{"compound": "CsRbPtCl6", "space_group": "F-43m", "method": "DFT-PBE", "heat of formation [eV/atom]": -1.29}